r²SCAN on HSE06 geometries predicts that a complex of substitutional Zn on the Al site and substitutional Zn on the Al site (Zn_Al–Zn_Al) in wurtzite aluminum nitride (charge -1, spin 1/2, about Cs symmetry, nucleus: Al with 4 N at 1.87 to 1.91 Å, 4.36 Å from the atom with the most spin, mean of 2 alike) has a quadrupole coupling eQVzz/h of ²⁷Al of 3.15 MHz and a net spin on the atom (in its Voronoi cell) of 0.001 electrons.
PBEsol on HSE06 geometries gives interstitial Ru in α-Al2O3 in R-3c (charge +1, spin 1/2, about Ci symmetry, nucleus: Al with 6 O at 1.81 to 2.13 Å and 1 Ru at 2.24 Å, 2.24 Å from the atom with the most spin, mean of 2 alike) a quadrupole coupling eQVzz/h of ²⁷Al of -7.96 MHz and a net spin on the atom (in its Voronoi cell) of -0.001 electrons.